Formula & Symmetry & Case & Method & Remark & ΔE$_{sub}$ [eV] \\
\hline
chalcopyrite CuInS2 & I-42d & Pb substituting for Cu, 1 in 8 & revPBE & doubtful: it includes the strain energy of another functional's geometry & 1.3 \\